Computed values

crystal; space group; system; functional; remark; result; measured
KBaVP2; C2/m; -; r2SCAN; -; "density 3.48 g/cm³; energy above competing phases 21 meV/atom; cohesive energy 3.75 eV/atom"; -
K4OBr2; I4/mmm; -; r2SCAN+rVV10; -; calculated band gap 1.3 eV; -
MnRu2O4; I4_1md; -; r2SCAN+U; the magnetic order is undecided; "largest atomic moment 4.02 μB; magnetisation 0.00 T"; -
Cs2SbCl6; P4/mmm; -; r2SCAN; -; volume 32 Å³/atom; -
C15 LaPt2; Fd-3m; compare: elements; LDA; -; calculated band gap in LDA 0.00 eV; band gap = 0 eV (a metal, no gap)
MgBe2Al2C3; P-3m1; -; r2SCAN; -; bulk modulus 161 GPa; -
Na4Ti3O6; R-3m; double counting: fixed, kelvin: 600; PBEsol+DMFT at 600 K with a fixed double counting, paramagnetic; -; "paramagnet's gap by DMFT 0.0 eV; mass enhancement by DMFT 1.7; electronic heat capacity coefficient γ by DMFT, per formula unit 31.0 mJ/(mol K²); paramagnet's largest lasting local moment along one axis by DMFT 0.4 μB; largest instantaneous local moment along one axis by DMFT 1.40 μB"; -
arsenic; Pmma; -; r2SCAN; -; "density 5.11 g/cm³; energy above competing phases 33 meV/atom; cohesive energy 2.85 eV/atom; states at Fermi level 0.09 per eV per atom"; "As (R-3m): cohesive energy = 72.3 kcal/mol, or 3.14 eV per atom; As (gray, rhombohedral, R-3m): density = 5720 kg/m³ (293 K)"